## H–Si(100)(2×1) with one Si–H bond per dimer atom, gain peak (mostly the antisymmetric deformation of CH3 bonded to C) in the infrared difference spectrum (after less before, reacting groups only, field normal to the surface, 20 cm-1 line width) of the step Si-H* + Ir(acac)3 → Si-Ir(acac)2* + Hacac, lateral cell size 1.2 nm²
r²SCAN+rVV10 results
remark: the product may have lower forms
wave number (harmonic): 1458 cm^-1

## zinc-blende SiGe (space group F-43m), B on Ge's site next to P on Ge's site, an ordered alloy, charge 0, Cs symmetry, local vibrational mode: the 6th highest of 10, mostly of atoms other than the defect's B and P, in a phonon gap
r²SCAN results
remark: its lab check passed, but had no case like this
wave number within the harmonic approximation: 326 cm^-1
ω_harm (²⁸Si → ³⁰Si at one Si 2.10 Å from defect B): 322 cm^-1

## bare β-Si3N4(0001), band of the N-C stretch of CH2 bonded to C and N (mixed with the C-C stretch of CH3 bonded to C; the 3rd highest in wavenumber of 4 such; 2 modes per cell) at the reacting site after the step Hf(NEtMe)4 → Hf(NEtMe)3* + NEtMe*, 1.5 nm² cell
r²SCAN+rVV10 results
remark: such values missed their lab check in r2SCAN+rVV10; the product may have lower forms
intensity-weighted mean harmonic frequency: 880 cm^-1
harmonic vibrational frequency upon H-to-D isotopic substitution: 735 cm^-1

## Ru(0001) with no preadsorbed species, band of the antisymmetric C-H stretch of CH3 bonded to N (2 modes per cell) at the reacting site before the step NMe2* → NMe* + CH3* (earlier: NMe2 is adsorbed alone), lateral cell size 1.0 nm²
rev-vdW-DF2 results
remark: such values missed their lab check in r2SCAN+rVV10
intensity-weighted mean harmonic frequency: 2950 cm^-1

## bare Ir(111), band of the bend of CH bonded to two C and Ir (the 3rd highest in wavenumber of 6 such; one mode per cell) at the reacting site after the step Pt(MeCp)Me3 → Pt(MeCp)Me2* + Me*, 1.0 nm² cell
GGA-PBEsol results
remark: such values missed their lab check in r2SCAN+rVV10; other bonds also changed, which the equation doesn't show; the product may have lower forms
wave number (harmonic): 1132 cm^-1

## α-cristobalite SiO2(101) with 4.9 single silanols per nm², band of the Ru-N stretch of NH bonded to N and Ru (one mode per cell) at the reacting site after the step O-Ru(EtCp)* + N2H4 → O-Ru(NHNH2)* + EtCpH (earlier: Ru(EtCp)(dmpd) binds at O-H and loses dmpd as Hdmpd; dmpd = 2,4-dimethylpentadienyl), 1.6 nm² cell
rev-vdW-DF2 results
remark: such values missed their lab check in r2SCAN+rVV10; the product may have lower forms; less sure, as it couples to atoms that were held
wave number (harmonic): 508 cm^-1

## adsorbate-free Ge(001)-(2x1), band of the Ge-P stretch of PH2 bonded to Ge (one mode per cell) at the reacting site after the step PH3(g) → PH2* + H* (at the two atoms of one dimer (bare Ge and bare Ge)), lateral cell size 2.6 nm²
GGA-PBEsol results
remark: the product may have lower forms
wave number (harmonic): 333 cm^-1

## hexagonal gallium(III) nitride, As-B pair (As_N–B_Ga), charge +2, C1 symmetry, local vibrational mode: the 2nd highest of 8
RPBE at r²SCAN's lattice results
wave number within the harmonic approximation: 894 cm^-1

## Mo(110) with no preadsorbed species, gain peak (mostly the symmetric C-H stretch of CH3 bonded to C) in the infrared difference spectrum (after less before, reacting groups only, field normal to the surface, 20 cm-1 line width) of the step EtSH → SEt* + H* (EtSH dissociates at a bond to H), lateral cell size 1.1 nm²
r²SCAN+rVV10 results
remark: such values missed their lab check in r2SCAN+rVV10; the product may have lower forms
wave number (harmonic): 3013 cm^-1

## 4H-carborundum (space group P63mc, hexagonal), C-Ga pair (C_Si–Ga_Si), 4H polytype, charge -1, Cs symmetry, local vibrational mode: the 2nd highest of 4, mostly of atoms other than the defect's C, in a phonon gap
PBEsol at r²SCAN's lattice results
remark: its lab check passed, but had no case like this
wave number within the harmonic approximation: 684 cm^-1

## hydroxylated monoclinic HfO2(-111), with 2.3 terminal OH and 2.3 bridging OH per nm², band of the symmetric Mo-O stretch of O bonded to Hf and Mo (one mode per cell) at the reacting site after the step O-H* + MoO2Cl2 → O-MoO2Cl* + HCl, 1.3 nm² cell
r²SCAN+rVV10 results
remark: such values missed their lab check in r2SCAN+rVV10; the product may have lower forms
wave number (harmonic): 877 cm^-1
harmonic vibrational frequency upon H-to-D isotopic substitution: 877 cm^-1

## bare Rh(111), band of the rock of CH3 bonded to two Rh (2 modes per cell) at the reacting site after the step OMe* → O* + CH3* (earlier: OMe is adsorbed alone), 1.0 nm² cell
r²SCAN+rVV10 results
remark: such values missed their lab check in r2SCAN+rVV10; the product may have lower forms
intensity-weighted mean harmonic frequency: 655 cm^-1
harmonic vibrational frequency upon H-to-D isotopic substitution: 482 cm^-1

## Al(111) with no preadsorbed species, band of the rock of CH3 bonded to N (the 2nd highest in wavenumber of 3 such; one mode per cell) at the reacting site after the step SiMe3* → SiMe2* + Me* (earlier: SiMe3(NMe2) dissociates at its bond to NMe2), lateral cell size 1.1 nm²
rev-vdW-DF2 results
remark: such values missed their lab check in r2SCAN+rVV10; the product may have lower forms
wave number (harmonic): 1129 cm^-1

## InP(110) (bare), band of the symmetric N-C stretch of CH3 bonded to N (one mode per cell) at the reacting site after the step SiMe3(NMe2) → SiMe3* + NMe2*, lateral cell size 1.5 nm²
r²SCAN+rVV10 results
remark: the product may have lower forms
wave number (harmonic): 962 cm^-1
harmonic vibrational frequency upon H-to-D isotopic substitution: 833 cm^-1

## monoclinic zirconium oxide (space group P21/c, monoclinic), C-La pair (C_O–La_Zr), charge 0, at a 4-fold site of O, C1 symmetry, local vibrational mode: the 2nd highest of 2, an asymmetric Zr-C-Zr stretch
RPBE at r²SCAN's lattice results
remark: its lab check passed, but had no case like this; may lie within the host's longitudinal optical band
wave number within the harmonic approximation: 802 cm^-1